{"formula": "AlN", "case": "interstitial Co atom, q = +1, S = 2/2, without phonon–carrier scattering, orientational average", "xc": "HSE06 (partly with r2SCAN force constants) + T-matrix and Boltzmann transport", "remark": "the same calculation in r2SCAN missed its lab check on dopants that give free carriers; the defect's scattering is probably a little low; leaves out scattering by the defect's spin or reorientation", "κ_lat(300 K) at a defect concentration of 1×10¹⁷ cm⁻³ [W m-1 K-1]": 339, "phonon heat conductivity for 1 × 10¹⁸ defects per cubic centimetre at 300 K [W m-1 K-1]": 333, "300 K lattice thermal conductivity at a defect density of 1E19 cm-3 [W m-1 K-1]": 287, "lattice thermal conductivity at 300 K for a defect concentration of 1 × 10²⁰ cm⁻³ [W m-1 K-1]": 156, "lattice part of the thermal conductivity at 300 K with 1 × 10²¹ defects per cm³ [W m-1 K-1]": 53.4}
{"formula": "monoclinic Ga2O3", "case": "interstitial As atom, +5 charge state, excluding phonon scattering by free carriers, isotropic average", "xc": "PBEsol (partly with r2SCAN force constants) + T-matrix and Boltzmann transport", "remark": "the same calculation in r2SCAN missed its lab check on dopants that give free carriers; the defect's scattering is probably a little low", "κ_lat(300 K) at a defect concentration of 1×10¹⁷ cm⁻³ [W m-1 K-1]": 16.9, "phonon heat conductivity for 1 × 10¹⁸ defects per cubic centimetre at 300 K [W m-1 K-1]": 16.8, "300 K lattice thermal conductivity at a defect density of 1E19 cm-3 [W m-1 K-1]": 15.4, "lattice thermal conductivity at 300 K for a defect concentration of 1 × 10²⁰ cm⁻³ [W m-1 K-1]": 10.3, "lattice part of the thermal conductivity at 300 K with 1 × 10²¹ defects per cm³ [W m-1 K-1]": 4.99}
{"formula": "ZnO", "case": "Ag substituting for Zn, defect charge -1, conc. 1E20 cm-3, w/o free-carrier scattering, directional avg.", "xc": "HSE06 (partly with r2SCAN force constants) + T-matrix and Boltzmann transport", "remark": "the same calculation in r2SCAN missed its lab check on dopants that give free carriers; the defect's scattering is probably a little low", "LTC at 300 K with the defect modelled solely by changes in interatomic force constants [W m-1 K-1]": 32.3}
{"formula": "GaInZnO4", "sg": "R3m", "case": "interstitial Mg atom, ordered model, q = +2, n_def = 1×10²⁰ cm⁻³, without phonon-carrier scattering", "xc": "PBEsol (partly with r2SCAN force constants) + T-matrix and Boltzmann transport", "remark": "the same calculation in r2SCAN missed its lab check on dopants that give free carriers; the defect's scattering is probably a little low; the real, disordered material conducts heat much less well", "κL ∥ c at 300 K [W m-1 K-1]": 14.2}